HSE06+D3 gives C₁₄H₈Fe₂N₆O₄S₄ [P1̄] (at 8 GPa) (remark: doubtful) a harmonic mean of the directional hole effective masses of 1.468 m_e.